First-principles data

At the PBEsol level, orthorhombic hafnium zirconium silicide (Hf5ZrSi3) in Amm2 shows a longitudinal speed of sound in a polycrystal of 4.963 km/s, a transverse speed of sound in a polycrystal of 2.860 km/s and an elastic Debye temperature of 356.8 K. At the MACE-MPA-0 (machine-learned potential) level, cubic Ir-Rh-Zn-Al compound IrRhZnAl in P-43m shows a longitudinal speed of sound in a polycrystal of 5.319 km/s, a transverse speed of sound in a polycrystal of 2.925 km/s and an elastic Debye temperature of 405.7 K.